scandium-doped wurtzite AlN (16.7% of cation sites) with dopants filling consecutive basal planes in turn, no applied stress or strain, Al$_{40}$Sc$_8$N$_{48}$ cell, mono-domain
functional: r²SCAN+rVV10
piezoelectric constant e33: 1.55 C/m²
piezoelectric constant e31: -0.55 C/m²
piezoelectric constant e15: -0.36 C/m²
piezoelectric constant e31,f of a clamped film: -1.14 C/m²

Hf$_{0.5}$Zr$_{0.5}$O$_2$ (polar orthorhombic, Pca2_1) co-doped with Al on 3.12% and Sc on 3.12% of cation sites, with charge-compensating vacancies on 1.56% of the O sublattice, zero stress, single Hf$_{15}$Zr$_{15}$AlScO$_{63}$ SQS, single domain, axis 1 ∥ long axis, axis 3 ∥ P (fluorite reference)
functional: DFT-r2SCAN
remark: not checked against measurements
piezoelectric constant e33: -1.36 C/m²
piezoelectric constant e31: -1.98 C/m²
piezoelectric constant e32: -1.61 C/m²
piezoelectric constant e15: -0.28 C/m²
piezoelectric constant e24: 0.69 C/m²

wurtzite AlN co-doped with Mg (8.33% of cation sites) and Si (8.33% of cation sites), (0001) film, ε$_{xx}$ = ε$_{yy}$ = +2%, single SQS cell (Al$_{40}$Mg$_4$Si$_4$N$_{48}$), single ferroelectric domain
functional: DFT (LDA)
remark: not checked against measurements
piezoelectric constant e33: 2.08 C/m²
piezoelectric constant e31: -0.55 C/m²
piezoelectric constant e15: -0.23 C/m²
piezoelectric constant e31,f of a clamped film: -1.34 C/m²

wurtzite Al0.75Sc0.25N with Ga on 16.7% of the cation sites, (0001) film at +1% biaxial strain, one quasi-random Al28Sc12Ga8N48 cell, single domain
functional: DFT (LDA)
remark: not checked against measurements
piezoelectric constant e33: 2.54 C/m²
piezoelectric constant e31: -0.70 C/m²
piezoelectric constant e15: -0.24 C/m²
piezoelectric constant e31,f of a clamped film: -2.19 C/m²

Zr-doped o-HfO$_2$ (Pca2₁) at 50% of the cation sites, with the dopants layered in successive adjacent cation planes perpendicular to a, zero stress, Hf$_{16}$Zr$_{16}$O$_{64}$ supercell, single domain, axis 1 ∥ long axis, axis 3 ∥ P (fluorite reference)
functional: DFT-PBEsol
remark: not checked against measurements
piezoelectric constant e33: -1.45 C/m²
piezoelectric constant e31: -1.54 C/m²
piezoelectric constant e32: -1.60 C/m²
piezoelectric constant e15: -0.24 C/m²
piezoelectric constant e24: 0.73 C/m²

wurtzite GaN with Gd on 50% of the cation sites, stress-free, one quasi-random Ga24Gd24N48 cell, single domain
functional: DFT (LDA)
remark: not checked against measurements
piezoelectric constant e33: 2.31 C/m²
piezoelectric constant e31: -0.65 C/m²
piezoelectric constant e15: -0.22 C/m²
piezoelectric constant e31,f of a clamped film: -2.22 C/m²

polar orthorhombic (Pca21) Hf0.5Zr0.5O2 with Sn on 18.8% of the cation sites, stress-free, one quasi-random Hf13Zr13Sn6O64 cell, single domain, axis 1 the long one and 3 along the polarization as counted from fluorite
functional: DFT-HSE06
remark: not checked against measurements
piezoelectric constant e33: -2.79 C/m²
piezoelectric constant e31: -4.81 C/m²
piezoelectric constant e32: -2.44 C/m²
piezoelectric constant e15: -0.80 C/m²
piezoelectric constant e24: 0.24 C/m²

AlN (wurtzite), B content 16.7% of cation sites, (0001) film, ε$_{xx}$ = ε$_{yy}$ = +2%, single SQS cell (Al$_{40}$B$_8$N$_{48}$), single ferroelectric domain
functional: r²SCAN+rVV10
remark: not checked against measurements
piezoelectric constant e33: 1.83 C/m²
piezoelectric constant e31: -0.33 C/m²
piezoelectric constant e15: 0.27 C/m²
piezoelectric constant e31,f of a clamped film: -0.92 C/m²

GaN (wurtzite), Gd content 16.7% of cation sites, (0001) film, ε$_{xx}$ = ε$_{yy}$ = -2%, single SQS cell (Ga$_{40}$Gd$_8$N$_{48}$), single ferroelectric domain
functional: r²SCAN+rVV10
remark: not checked against measurements
piezoelectric constant e33: 0.76 C/m²
piezoelectric constant e31: -0.66 C/m²
piezoelectric constant e15: -0.50 C/m²
piezoelectric constant e31,f of a clamped film: -0.95 C/m²

Hf$_{0.5}$Zr$_{0.5}$O$_2$ (polar orthorhombic, Pca2_1) with Y on 6.25% of cation sites and O-site vacancies of which 1.56% of O sites are compensating and 3.12% uncompensated, zero stress, single Hf$_{15}$Zr$_{15}$Y$_2$O$_{61}$ SQS, single domain, axis 1 ∥ long axis, axis 3 ∥ P (fluorite reference)
functional: r²SCAN+rVV10
remark: not checked against measurements
piezoelectric constant e33: -1.70 C/m²
piezoelectric constant e31: -1.13 C/m²
piezoelectric constant e32: -1.51 C/m²
piezoelectric constant e15: -0.17 C/m²
piezoelectric constant e24: 0.62 C/m²

polar orthorhombic (Pca21) HfO2, (101) film at -1% biaxial strain, single domain, axis 1 the long one and 3 along the polarization as counted from fluorite
functional: DFT-r2SCAN
remark: not checked against measurements
piezoelectric constant e33: -1.36 C/m²
piezoelectric constant e31: -1.69 C/m²
piezoelectric constant e32: -1.56 C/m²
piezoelectric constant e15: -0.27 C/m²
piezoelectric constant e24: 0.63 C/m²

ZrO$_2$ (Pca2₁) doped with Ce at 6.25% of the cation sublattice, (001) thin film under -1% epitaxial strain, equal biaxial, one Zr$_{30}$Ce$_2$O$_{64}$ SQS supercell, single-domain, Cartesian 1 along the longest lattice vector of the polar cell, 3 along +P with fluorite as the zero of polarization
functional: DFT-PBEsol
remark: not checked against measurements
piezoelectric constant e33: -1.34 C/m²
piezoelectric constant e31: -1.05 C/m²
piezoelectric constant e32: -1.79 C/m²
piezoelectric constant e15: -0.10 C/m²
piezoelectric constant e24: 0.84 C/m²